r²SCAN+SOC run on AuSnSb (P2₁3), (001) surface, 6.6 Å film (remark: doubtful: the cells may differ in a second way, such as a distortion that only some of them made, so their differences needn't come from the stated change) finished: WF = 4.4 eV
GGA-PBEsol run on MgIr₄, (110)-cut slab, about 13 Å thick ({210} on the underlying cubic axes), with Ru for the outermost Ir finished: WF = 4.8 eV
r²SCAN run on HfRh₂Al₅ (I4/mmm), (100) surface, 10.1 Å film finished: WF = 4.6 eV
BEEF-vdW run on Mo2S2SeTe, Br substituting for Se in a sheet, 1 in 6 (remark: doubtful) finished: WF = 4.0 eV
r²SCAN+SOC run on TiRh₂Al₃ (P4/mmm), (110) surface, 6.2 Å film finished: WF = 4.5 eV
r²SCAN run on ZrTa₃Ga₂ (Fmm2), (110) surface, 8.9 Å film finished: WF = 4.0 eV
GGA-PBEsol run on MgSn₂As₂, (112̄0)-cut slab, about 8 Å thick (on the ordered crystal's own axes) finished: WF = 4.6 eV
GGA-PBEsol run on MnAl6Si2 (P-62m), (10-10) surface, 17.7 Å film finished: WF = 3.9 eV
r²SCAN run on Nb₂W₆Mo₃ (C2/m), (100) surface, 14.2 Å film finished: WF = 4.2 eV
HISS+SOC run on dihafnium sulfide (Hf₂S) (P3̄m1), (112̄0) surface, 5.1 Å film finished: WF = 3.5 eV
GGA-PBEsol run on FeNb₂S₆, neutral Fe_Nb defect in a sheet, 27-atom cell finished: WF = 5.6 eV
r²SCAN run on Pd₄Au₄Ag, (100)-cut slab, about 8 Å thick (on the ordered crystal's own axes), with Li for the outermost Au finished: WF = 3.6 eV
r²SCAN run on VMo₂CrN₄ (P6̄m2), (112̄0) surface, 6.9 Å film finished: WF = 4.1 eV
SOGGA run on Sc₂Pd₂Ag (P4/mbm), (100) surface, 7.3 Å film finished: WF = 3.4 eV
HSEsol run on AgCuNiSn (Ama2), (010) surface, 8.9 Å film finished: WF = 4.5 eV
HSE run on LaZr₂Ga₂ (I4/mmm), (100) surface, 4.3 Å film finished: WF = 3.2 eV
WC run on WRh₂ (Pnma), (010) surface, 6.5 Å film finished: WF = 4.8 eV
HSE run on MgAu₈Ga₂ (C2/m), (110) surface, 7.7 Å film finished: WF = 4.9 eV
GGA-PBEsol run on WRu2Zn (P4/mmm), (110) surface, 8.6 Å film finished: WF = 5.0 eV
r²SCAN+rVV10 run on Ni₃CuSn₃ (Cm), (010) surface, 4.0 Å film finished: WF = 4.7 eV
r²SCAN+D3(BJ)-ATM run on V₅Al (Cmmm), (100) surface, 4.3 Å film finished: WF = 4.9 eV
r²SCAN run on BaAuO₂ (P6₃/mmc), (112̄0) surface, 10.5 Å film finished: WF = 4.5 eV
HISS run on Y₂GaSi₂ (Immm), (100) surface, 6.0 Å film finished: WF = 3.5 eV
r²SCAN run on Mg3VRh4 (R-3m), (10-10) surface, 3.7 Å film finished: WF = 3.9 eV